compound & space group & case & functional & remark & result \\
\hline
aqueous-phase reaction between H₂O and SiH(SiH₃)(OSiH₃)₂ forming SiH(OH)(OSiH₃)₂ and SiH₄ & - & non-ionized species at 1 mol·L⁻¹ in pure water, solvent not modeled explicitly & PBE0-D3(BJ)/SMD//B3LYP-D4 & checked against only a few measurements & ΔrG(25 °C) -111.3 kJ/mol \\
dissociative electron attachment to gas-phase GeHI yielding I⁻ and GeH & - & - & CCSD(T)//ωB97X-D3(BJ) & not checked against measurements & 0 K thermochemical threshold energy -0.21 eV \\
otherwise H-covered Si(110) & - & reaction SbH3(g) → SbH2* + H* (dissociative adsorption) at two bonded surface atoms (bare Si and bare Si), 1.25 nm² cell & transition-state theory on r²SCAN+rVV10 & this method missed its lab check on barriers & log10 of the rate constant in s⁻¹ from the adsorbed state at 800 °C 11.7; log10 of the rate constant in s⁻¹ from the adsorbed state at 1000 °C 11.8 \\
Ta & Im-3m, #229 & free-standing 0.66 nm thick (100) film, 4-atomic-layer-thick film & PBEsol on rescaled r²SCAN geometries & this method missed its lab check on elements' work functions & workfunction ϕ 3.93 eV \\
ZrO₂ (polar orthorhombic Pca2₁) doped with In on 6.25% of the cation sublattice and charge-balanced by vacancies on 1.56% of O sites & - & one Zr₃₀In₂O₆₃ quasi-random supercell as a single-domain (001) film, equibiaxial strain of -2%, Voigt axes set with 1 on the long axis and 3 on the polarization vector counted from the fluorite structure & DFT (LDA) & not checked against measurements; functionals disagree widely & effective piezoelectric coefficient d33,f of a clamped film along the film normal -2.23 pm/V \\
rutile-type TiO₂ with 1 Al and 1 Ta substituted on the Ti sublattice per 8-formula-unit cell & - & film orientation: (001), biaxial strain: +2%, space group: Cm, configuration: lowest in energy found, axes: ideal rutile with a ≤ b, conditions: single domain, 0 K, fixed strain & DFT (LDA) & the same calculation in r2SCAN+rVV10 missed its lab check; the cell is polar, so this may be a frozen ferroelectric's response; undoped rutile TiO2 comes out much too soft & effective out-of-plane k value over ±1 MV/cm 98.8; change in out-of-plane polarization from 0 to 1 MV/cm, for the stiffer sign of the field 8.57 μC/cm2; out-of-plane energy storage density at 1 MV/cm (stiffer polarity) 4.24 J/cm³ \\
gas-phase dissociative electron attachment e⁻ + tBu → CMe2⁻ + CH3 & - & parent molecule: tert-butyl radical & PBE0-D3(BJ)//ωB97X-D3(BJ) & not checked against measurements & 0 K thermochemical threshold energy 3.82 eV \\
ionizing electron–In(OH) collision yielding OH⁺ + In + 2e in the gas phase & - & - & r²SCAN-D4//ωB97X-D3(BJ) & not checked against measurements & 0 K thermochemical threshold energy 16.96 eV \\
amorphous phase of In-Ga-Zn-O with 3:2:1 cation stoichiometry & - & In atom (with a share of the trapped electrons; neighbours O at 2.22, 2.24, 2.26, 2.27, 2.30 and 2.58 Å; nearest metal In at 2.89 Å; 4.71 Å from the defect) at interstitial H (charge -1; as a hydroxyl; nearest metals Zn at 2.3 Å, In at 2.5 Å, Ga at 2.6 Å, In at 2.8 Å and In at 3.4 Å) & HSE06 on r²SCAN geometries & such values missed their lab check, which had only other elements; a learned potential made the glass; it may ionize in a larger cell; metals trap two of the electrons, and in HSE06 such forms are almost never as stable as charge +1 & C_Q (e²qQ/h) of ¹¹⁵In 189 MHz; EFG tensor asymmetry 0.86 \\
e + BCl₂(PH₃) → BCl(PH₃)⁻ + Cl (gas-phase dissociative attachment, rearranged anion) & - & - & CCSD(T)//ωB97X-D3(BJ) & not checked against measurements & 0 K thermochemical threshold energy 1.12 eV \\
Ir & Fm-3m, #225 & free-standing 1.11 nm thick (111) film, thickness: 5 atomic layers, top-side adsorbate: ordered F at 7.8 atoms/nm², temperature: 300 K, transport direction: [10-1], partitioning: atomic-sphere projection & DFT-r2SCAN & - & ballistic conductance fraction on the F adatoms 1.6 %; ballistic conductance projected onto layer 1 from the top, normalized to the total 20.5 %; ballistic conductance projected onto layer 2 from the top, normalized to the total 17.5 %; ballistic conductance projected onto layer 3 from the top, normalized to the total 16.3 %; ballistic conductance projected onto layer 4 from the top, normalized to the total 20.8 %; ballistic conductance projected onto layer 5 from the top, normalized to the total 23.3 % \\
gaseous OsOF4⁻ & - & anion of: tetrafluorooxoosmium & ωB97M-V//ωB97X-D3(BJ) & - & ground-state 2S + 1 value 2 \\
4H-SiC & - & Si–vacancy complex (Si_C–Vac_C), 4H polytype, charge state 0, at the C site with 4 Si neighbors at 1.89 Å and the C site with 4 Si neighbors at 1.88–1.90 Å & DFT-r2SCAN & such values missed their lab check & ΔEB(C 1s) relative to the perfect crystal (initial state, mean of 4 atoms 2.8 Å from the defect centre) -0.08 eV; ΔEB(C 1s) relative to the perfect crystal (initial state, mean of 2 atoms 3.3 Å from the defect centre) 0.46 eV; C 1s binding energy shift relative to defect-free bulk in the initial-state approximation (single atom 4.0 Å from the defect centre) -0.03 eV; C 1s binding energy shift relative to defect-free bulk in the initial-state approximation (single atom 4.4 Å from the defect centre) 0.45 eV \\
GaSb & F-43m, #216 & coherent twin boundary on (111), rotational twin, free-electron concentration 2×10²⁰ cm⁻³ & DFT-r2SCAN & not checked against measurements & fault energy per unit area 24.2 mJ/m² \\
reaction NiCp(NO)* → Ni(cyclo[CCHCHCHCH])(NO)* + H* on Ni/Si-terminated NiSi(111) & - & - & RPBE//rev-vdW-DF2 & this method puts whole depositions too far uphill & reaction energy for separately adsorbed reactants and products 0.14 eV \\
amorphous Ga-Zn mixed oxide with a molar Ga-to-Zn ratio of 1:1 & - & metal with the most spin at an O vacancy (charge +1) & HSE06 on r²SCAN geometries & not checked against measurements; a learned potential made the glass; this method's Ga and In couplings were 30 to 70% too small in two measured radicals; the isotropic part lacks core polarization; such forms are almost never the stable ones; some sites may ionize in a larger cell; some sites aren't minima in HSE06 & isotropic ⁶⁹Ga hyperfine coupling (mean over 27 sites where that is Ga) 2116 MHz; isotropic ⁶⁹Ga hyperfine coupling (lowest of 27 sites where that is Ga) 836 MHz; isotropic ⁶⁹Ga hyperfine coupling (highest of 27 sites where that is Ga) 4338 MHz; scatter (1σ) of the isotropic ⁶⁹Ga hyperfine coupling (over 27 sites where that is Ga) 922 MHz \\